First-principles data

## Al2Cu2S2TeSe in Cm, #8
r2SCAN results
electron effective mass m*: 0.40 m_e

## Zn5STe4 in I-4, #82
PBEsol results
Debye temperature ΘD from the average sound velocity: 242.2 K

## cesium rubidium magnesium phosphide (CsRbMg2P2) in P4mm, #99
PET-MAD-S 1.6 (machine-learned potential) results
elastic constant C44: 14.75 GPa
VRH Poisson's ratio: 0.179
polycrystalline longitudinal elastic wave velocity vl: 3.929 km s⁻¹
aggregate shear-wave velocity VS: 2.456 km s⁻¹
Debye temperature ΘD from the average sound velocity: 265.4 K

## γ-TiCu in P4/nmm, -3% biaxial strain in the (110) plane
EAM (force field) results
lowest zone-center optical phonon frequency (negative if imaginary): 158.0 cm-1